Calculated properties

orthorhombic GeSe (100) grown on rhombohedral TlErS₂ (0001) by r²SCAN+rVV10 → interface separation energy 0.23 J/m², shortest distance across the interface 3.28 angstrom, interface dipole potential 0.07 eV
LaBr₂ bilayer by r²SCAN+rVV10 (remark: this method failed a lab check: normal stiffness) → interlayer normal stiffness 37.8 GPa/nm